DFT results

When Y4MnS7 (space group Cm) is calculated with HSE, the computed Eg (direct) is 1.98 eV and the computed Eg (with SOC) is 1.79 eV. When MgO4SnZn (space group Imma) is calculated with HSE, the computed Eg (direct) is 3.94 eV.